## amorphous SiO2 with 4.1 OH/nm², reaction O-[C6H15Si]* + MoCl5 → O-MoCl4* + [C6H15Si]Cl at a full inhibitor layer of butyl(dimethylamino)dimethylsilane (bound by SiMe2(nBu)(NMe2) + H* → SiC6H15* + C2H7N; 2.1 per nm²), 10 Pa gas pressure, 1.45 nm² cell
transition-state theory on optB88-vdW//r2SCAN+rVV10 results
remark: not checked against measurements; an unconfirmed saddle; one patch of a glass that a learned potential made; the slab has a lower form; with estimated vibrations
log10 of the rate constant of the reaction from the adsorbed state in s⁻¹ (400 °C): -5.2